First-principles data

## adsorbate-free α-Al2O3(0001), ordered monolayer of the phosphonic acid C12H27O3P (R-PO(OH)2 → RPO3H* + H*, R = dodecyl, H* on a surface anion)
rev-vdW-DF2 results
remark: this kind of calculation missed its lab check; at one density or more, protons moved, so the layer isn't quite the equation's product; at one density or more, includes a rearrangement of the surface
optimal packing density among 2.56, 3.41 and 5.11 (lowest energy per molecule): 2.56 molecules/nm²

## Si(111), with one H on each top Si atom, ordered monolayer of the alkene C6H12 (Si-H* + R-CH=CH2 → Si-CH2CH2R*, R = butyl)
optB88-vdW on rev-vdW-DF2 geometries results
remark: this kind of calculation missed its lab check
optimal packing density among 3.13, 3.91 and 5.21 (lowest energy per molecule): 3.91 molecules/nm²

## adsorbate-free Cu(100) surface, ordered monolayer of the sulfonic acid C18H38O3S (R-SO3H → RSO3* + ½ H2, R = octadecyl)
BEEF-vdW on rev-vdW-DF2 geometries results
remark: this kind of calculation missed its lab check
optimal packing density among 3.94, 4.51 and 5.26 (lowest energy per molecule): 4.51 molecules/nm²

## bare m-WO3(001) surface, ordered monolayer of the phosphonic acid C18H39O3P (R-PO(OH)2 → RPO3H* + H*, R = octadecyl, H* on a surface anion)
r²SCAN+rVV10 on rev-vdW-DF2 geometries results
remark: this kind of calculation missed its lab check; at one density or more, protons moved, so the layer isn't quite the equation's product
molecular surface concentration (1.84 or 3.69, whichever has the lower energy per molecule): 3.69 molecules/nm²

## unmodified Cu2O (111) surface, ordered monolayer of the phosphonic acid C11H25O4P (R-PO(OH)2 → RPO3H* + H*, R = 11-hydroxyundecyl, H* on a surface anion)
BEEF-vdW on rev-vdW-DF2 geometries results
remark: this kind of calculation missed its lab check; a non-stoichiometric surface may be more stable; at one density or more, not every molecule is bonded to the surface; at one density or more, protons moved, so the layer isn't quite the equation's product; at one density or more, includes a rearrangement of the surface
molecular surface concentration (3.23 or 4.84, whichever has the lower energy per molecule): 3.23 molecules/nm²

## bare TiN(100), ordered monolayer of the thiol C12H26S (R-SH → RS* + ½ H2, R = dodecyl)
BEEF-vdW on rev-vdW-DF2 geometries results
remark: this kind of calculation missed its lab check
optimal packing density among 3.2, 3.74 and 4.48 (lowest energy per molecule): 4.48 molecules/nm²

## bare m-HfO2(001) surface, ordered monolayer of the amine C10H6F17N (R-NH2 → RNH2*, R = 1H,1H,2H,2H-perfluorodecyl)
rev-vdW-DF2 results
remark: this kind of calculation missed its lab check; at one density or more, includes a rearrangement of the surface
optimal packing density among 1.9, 2.53 and 3.79 (lowest energy per molecule): 2.53 molecules/nm²

## adsorbate-free Ru(0001) surface, ordered monolayer of the phosphonic acid C6H7O3P (R-PO(OH)2 → RPO3H* + ½ H2, R = phenyl)
BEEF-vdW on rev-vdW-DF2 geometries results
remark: this kind of calculation missed its lab check
optimal packing density among 3.17, 3.97 and 4.54 (lowest energy per molecule): 3.97 molecules/nm²

## bare m-ZrO2(-111) surface, ordered monolayer of the amine C8H19N (R-NH2 → RNH2*, R = octyl)
optB88-vdW on rev-vdW-DF2 geometries results
remark: this kind of calculation missed its lab check
molecular surface concentration (2.25 or 4.51, whichever has the lower energy per molecule): 2.25 molecules/nm²

## adsorbate-free W(110) surface, ordered monolayer of the amine C10H6F17N (R-NH2 → RNH2*, R = 1H,1H,2H,2H-perfluorodecyl)
r²SCAN+rVV10 on rev-vdW-DF2 geometries results
remark: this kind of calculation missed its lab check
optimal packing density among 2.36, 2.83 and 3.54 (lowest energy per molecule): 2.83 molecules/nm²

## α-cristobalite SiO2(101) surface with 4.9 single silanol groups per nm², ordered monolayer of the silanetriol C8H20O3Si (O-H* + R-Si(OH)3 → O-Si(OH)2R* + H2O, R = octyl)
optB88-vdW on rev-vdW-DF2 geometries results
remark: this kind of calculation missed its lab check; the silanes aren't cross-linked
molecular surface concentration (2.45 or 4.9, whichever has the lower energy per molecule): 2.45 molecules/nm²

## adsorbate-free Mo(110) surface, ordered monolayer of the phosphonic acid C8H19O3P (R-PO(OH)2 → RPO3H* + ½ H2, R = octyl)
BEEF-vdW on rev-vdW-DF2 geometries results
remark: this kind of calculation missed its lab check
optimal packing density among 3.58, 4.09 and 4.77 (lowest energy per molecule): 3.58 molecules/nm²

## adsorbate-free Ir(111) surface, ordered monolayer of the thiol C12H26S (R-SH → RS* + ½ H2, R = dodecyl)
BEEF-vdW on rev-vdW-DF2 geometries results
remark: this kind of calculation missed its lab check
optimal packing density among 3.93, 4.49 and 5.24 (lowest energy per molecule): 5.24 molecules/nm²